Computed values

rev-vdW-DF2 predicts that the reaction Ru(C2H5)Cp(CO)2* → RuCp(CO)2* + C2H5* on Ru(0001) precovered with 5.0 O per nm² (periodic surface cell of 1.59 square nanometres) has a Ru-C separation at the saddle point for the dissociating bond of 2.52 Å, an abs(ν_imag) at the TS, rigid slab of 248 cm-1, a net Bader charge of the adsorbate at the transition state of -0.77 e and a change in forward activation energy on including zero-point energy of -0.11 eV.